Calculated properties

When Zn on the Si site near the a-SiO₂/a-InGaZnO₄ heterointerface (interface model 2) (0.9 Å from interface 2 in a-SiO₂, coordinated by 4 O) is calculated with HSE06 (remark: one site in one model; includes a wider rearrangement of the stack; not converged with the cell's size; this method missed its lab check), the -1/-2 CTL referenced to the VBM of amorphous InGaZnO₄ is 1.13 eV, the E_CBM(a-InGaZnO₄) − ε(-1/-2) is 1.50 eV, the -1/-2 CTL referenced to the VBM of amorphous SiO₂ is 1.91 eV and the E_CBM(a-SiO₂) − ε(-1/-2) is 5.56 eV.